DFT results

- Ta [Im3̄m], under equibiaxial tensile strain in the (111) plane, relaxed along the normal: RPBE (remark: past the first instability in r2SCAN) mean in-plane Cauchy stress at a biaxial strain of 20% 31.2 GPa, mean in-plane Cauchy stress at a biaxial strain of 22% 31.9 GPa, mean in-plane Cauchy stress at a biaxial strain of 24% 32.2 GPa, mean in-plane Cauchy stress at a biaxial strain of 26% 32.2 GPa, mean in-plane Cauchy stress at a biaxial strain of 28% 31.9 GPa, mean in-plane Cauchy stress at a biaxial strain of 30% 31.3 GPa
- Mo [Im-3m], in biaxial tension in (110), equal strains in the plane, free along its normal: r2SCAN mean in-plane Cauchy stress at a biaxial strain of 10% 23.1 GPa, mean in-plane Cauchy stress at a biaxial strain of 11% 22.2 GPa, mean in-plane Cauchy stress at a biaxial strain of 12% 20.9 GPa
- Ge [Fd3̄m], under equibiaxial tensile strain in the (100) plane, relaxed along the normal: RPBE mean in-plane Cauchy stress at a biaxial strain of 12% 7.56 GPa, mean in-plane Cauchy stress at a biaxial strain of 14% 8.03 GPa, mean in-plane Cauchy stress at a biaxial strain of 16% 8.23 GPa, mean in-plane Cauchy stress at a biaxial strain of 17% 8.32 GPa, mean in-plane Cauchy stress at a biaxial strain of 18% 8.24 GPa, mean in-plane Cauchy stress at a biaxial strain of 19% 8.01 GPa